Q: What does PBEsol give for W_{Zr} in Zn2AgZr (P4/mmm) (site fraction 1/8)?
A: The energy of substitution is 1.43 eV.

Task: estimate the HSE06 result for Br_{Se} in LaCaSe2 (I4_1/amd) (site fraction 1/16) (remark: doubtful: it includes the strain energy of another functional's geometry).
Answer: energy of substitution 1.45 eV

Task: estimate the MACE-MPA-0 (machine-learned potential) result for the (110) surface of V4MoPt5 (P4/mmm) (5.7 Å film).
Answer: γ_surf 2.43 J/m^2

Q: What does HSE06 give for Al6Pt2TaTi3 (Imm2)?
A: The density of electronic states g(E) within roughly 0.4 eV on either side of the Fermi level is 0.428 states/eV per atom.

Q: What does HSE06 give for the (001) facet of MnSbSe2Br (Pnma) (slab thickness = 12.7 Å) (remark: not the ground state)?
A: The theoretical energy band gap is 1.31 eV.

Task: estimate the BEEF-vdW result for PbSr4Se5 (I4/m) (remark: doubtful: it includes the strain energy of another functional's geometry).
Answer: ΔEf -1.82 eV/atom

Task: estimate the r2SCAN result for Pd_{Y} (8-fold site) in Mn5Si3-type Y5Si3 (10% Pd-doped).
Answer: unit-cell edge length a 8.416 Å, c lattice constant 6.181 Å, average of the 8 shortest interatomic distances from the doping site 2.909 Å and per-atom volume change ΔV/V0 -3.757 %

Q: What does PBEsol give for In_{Al} (next to 7 Al and 5 W) in Al8MoW2 (C2/m) (site fraction 1/24)?
A: The energy of substitution is 1.20 eV.

Q: What does PBEsol give for V_{Mg} (q = 0) (site 2 of 2) in SnZrMg2O6 (R3) (40-atom cell, μi = μi(pure element))?
A: The formation energy E_f is 8.72 eV.

Q: What does SOGGA give for the (10-10) facet of Al2Co3Mo3 (R32) (slab thickness = 4.0 Å) (remark: doubtful: it includes the strain energy of another functional's geometry)?
A: The γ_surf is 2.58 J/m^2.

Q: What does HSE06 give for MnCaCsCl6 (C2)?
A: The theoretical largest energy gap near the Fermi level is 2.150 eV, the theoretical energy of the lowest unoccupied state relative to the highest occupied state is 2.059 eV and the maximum site-projected spin moment is 3.852 μ_B.

Task: estimate the PBEsol result for Pt2Ni3CuAl6 (Amm2).
Answer: unit-cell edge length a 2.957 Å, cell parameter along the b axis 5.941 Å and c lattice constant 17.48 Å

Task: estimate the BEEF-vdW result for Ga3AlZnPd3Sr2 (Cm) (remark: doubtful: it includes the strain energy of another functional's geometry).
Answer: ΔEf -0.59 eV/atom

Q: What does PBEsol give for V_{W} (q = 0) in Ir6FeW (P4/mmm) (simulation box of 32 atoms)?
A: The average outward displacement of the defect's nearest neighbors is 0.001 Å and the largest displacement of a host atom is 0.032 Å.

Q: What does vdW-DF give for the (100) surface of Co2AgCu (I4/mmm) (3.6 Å film) (remark: doubtful: it includes the strain energy of another functional's geometry)?
A: The γ_surf is 1.31 J/m^2.

Q: What does PET-MAD-S 1.6 (machine-learned potential) give for H_{i} (q = 0) in In8Mg4Ba (C2/m) (26-atom cell, μi = μi(pure element))?
A: The formation energy E_f is 0.39 eV.

Task: estimate the HSE06 result for Ni3Pt3Co (Imm2).
Answer: density of electronic states g(E) within roughly 0.4 eV on either side of the Fermi level 0.349 states/eV per atom, degree of spin polarisation around EF -30.97 % and maximum site-projected spin moment 2.375 μ_B

Task: estimate the PET-MAD-S 1.6+D3(BJ) (machine-learned potential) result for InGa5Se5S (Cm).
Answer: ΔEf -0.70 eV/atom

Q: What does HSE06+D3(BJ) give for V_{Te} (q = 0) (site 2 of 8) in SnGeSb4Te8 (Pm) (simulation box of 28 atoms)?
A: The theoretical energy of the lowest unoccupied state relative to the highest occupied state is 0.198 eV.

Task: estimate the HSE06 result for V_{O} (q = 0) (3-fold site) in BiSrO2Cl (P2_1/m) (simulation box of 30 atoms).
Answer: average outward displacement of the defect's nearest neighbors -0.078 Å and largest displacement of a host atom 0.219 Å

Task: estimate the SOGGA11 result for a neutral W vacancy (site 5 of 5) in W5CrN6 (P3m1) (48-atom cell, from the pure elements) (remark: doubtful: it includes the strain energy of another functional's geometry).
Answer: formation energy E_f 2.37 eV

Task: estimate the HSE06 result for Se_{Te} (q = 0) (site 3 of 7) in Sn4Ge4SeTe7 (P1) (32-atom cell, μi = μi(pure element)) (remark: doubtful: it includes the strain energy of another functional's geometry).
Answer: formation energy E_f -0.10 eV

Task: estimate the PBEsol result for Nb2Ti5HfN8 (I4/mmm).
Answer: density of electronic states g(E) within roughly 0.4 eV on either side of the Fermi level 0.428 states/eV per atom, G_VRH 193.8 GPa, E_Hill 479.6 GPa, elastic stiffness c11 546.8 GPa, elastic stiffness c12 242.5 GPa and elastic stiffness c13 120.7 GPa

Task: estimate the r2SCAN result for Ge_{Al} in AlPtHfLi (F-43m) (site fraction 1/8).
Answer: theoretical largest energy gap near the Fermi level 1.582 eV and theoretical energy of the lowest unoccupied state relative to the highest occupied state 0.000 eV

Q: What does optB86b-vdW give for L12 Ni3Ge (Pm-3m)?
A: The density of electronic states g(E) within roughly 0.4 eV on either side of the Fermi level is 0.692 states/eV per atom.

Q: What does rVV10 give for MoZrGe (Pnma)?
A: The density of electronic states g(E) within roughly 0.4 eV on either side of the Fermi level is 0.492 states/eV per atom.

Task: estimate the SevenNet-l3i5 (machine-learned potential) result for Ag4CaBa3Se2Te2F4 (I4mm).
Answer: ΔEf -2.00 eV/atom

Task: estimate the GAM result for a neutral Sn vacancy (4-fold site) in Sn2GeSi3N8 (R3m) (28-atom cell, from the pure elements) (remark: doubtful: it includes the strain energy of another functional's geometry).
Answer: formation energy E_f 5.61 eV

Task: estimate the PBEsol result for Zn4Mg4S3O2SeTe2 (Pmm2).
Answer: cell volume per atom 20.7 Å³ per atom

Task: estimate the PBEsol result for P_{O} in Cu2Ti4O (Fd-3m) (site fraction 1/4).
Answer: density of electronic states g(E) within roughly 0.4 eV on either side of the Fermi level 0.959 states/eV per atom, degree of spin polarisation around EF -2.24 %, total magnetization of the cell 2.815 μ_B and maximum site-projected spin moment 0.160 μ_B

Q: What does r²SCAN+D4 give for Te_{B} in Ga3BAs4 (P1) (site fraction 1/4) (remark: doubtful: it includes the strain energy of another functional's geometry)?
A: The energy of substitution is 1.16 eV.

Q: What does r2SCAN give for P_{N} in SnCaN2 (I-42d) (site fraction 1/16)?
A: The energy of substitution is 0.41 eV.